At the PBEsol on HSE06+D3(BJ) geometries level, the model's 52 S atoms bonded to three Mo in the monolayer MoS2 in a stack of h-BN on monolayer MoS2 (remark: atoms' shifts narrowly missed their lab check; one small model of the interface) shows a mean initial-state S 2p binding-energy shift (relative to the mean line inside the monolayer MoS2) of 0.00 eV, a lowest initial-state S 2p binding-energy shift (relative to the mean line inside the monolayer MoS2) of 0.00 eV and a highest initial-state S 2p binding-energy shift (relative to the mean line inside the monolayer MoS2) of 0.00 eV.